Simulation summary

- tetragonal Tl3Ga3SiSe8 (P-42c): r²SCAN+rVV10 density 6.10 g cm⁻³, E_hull (compound itself excluded from the hull) 0 meV atom⁻¹, cohesive energy of the solid 3.49 eV/atom
- orthorhombic SrCu2SnSe4 (Ama2): r2SCAN density 5.38 g cm⁻³, E_hull (compound itself excluded from the hull) 28 meV atom⁻¹, cohesive energy of the solid 3.70 eV/atom
- orthorhombic PbAl2O4 (Ama2): r2SCAN density 5.42 g cm⁻³, E_hull (compound itself excluded from the hull) 5 meV atom⁻¹, cohesive energy of the solid 5.76 eV/atom; vs observed: PbAl2O4 (P21): density 5640 kg/m³
- Nd5NSe4 (C2/m): PBEsol density 7.34 g cm⁻³, E_hull (compound itself excluded from the hull) 32 meV atom⁻¹, N(EF) 0.35 per eV per atom